| Formula | Symmetry | Case | Theory | Remark | Result |
|---|---|---|---|---|---|
| Ru | P63/mmc | freestanding nanowire (growth direction [2-1-10], diameter 1.51 nm), 36 atoms/cell | RPBE on rescaled r²SCAN geometries | functionals differ widely on its moments; its moments gain little, and may vanish with more k-points | largest atomic magnetic moment 0.00 μB |
| Co | P63/mmc | cleavage through a sheet of V on Co sites in the (0001) plane, 4.78 V per nm² or 1 per 4 primitive cells of the plane, neutral cell, cut between atomic planes 1.98 Å apart | PBEsol | - | largest atomic magnetic moment (at a rigid opening of 0.25 Å) 1.67 μB; largest atomic magnetic moment (at a rigid opening of 0.45 Å) 1.73 μB; largest atomic magnetic moment (at a rigid opening of 0.55 Å) 1.74 μB; largest atomic magnetic moment (at a rigid opening of 0.65 Å) 1.75 μB; largest atomic magnetic moment (at a rigid opening of 0.9 Å) 1.77 μB; largest atomic magnetic moment (at a rigid opening of 1.4 Å) 1.78 μB |
| Rh | Fm-3m | free-standing (111) slab, 0.22 nm thick,, thickness of 1 atomic plane | RPBE on rescaled r²SCAN geometries | - | largest atomic magnetic moment 1.24 μB; net sum of the atomic magnetic moments (per 1-atom cell) 1.24 μB |
| CoSi | P213 | freestanding nanowire (growth direction [111], diameter 0.98 nm), 54 atoms/cell, cell formula Co27Si27 | RPBE on rescaled r²SCAN geometries | partly reconstructed from the ideal cut | largest atomic magnetic moment 1.30 μB; lowest atomic magnetic moment (negative if opposed to the largest) -0.04 μB; net sum of the atomic magnetic moments (per 54-atom cell) 11.00 μB |
| RhAl | Pm-3m | free-standing (100) slab, 1.94 nm thick,, 13-atomic-layer slab with two Al-terminated surfaces | r²SCAN | magnetic here, unlike the bulk, perhaps spuriously | largest atomic magnetic moment 0.28 μB; lowest atomic magnetic moment (negative if opposed to the largest) 0.00 μB; net sum of the atomic magnetic moments (per 13-atom cell) 0.96 μB |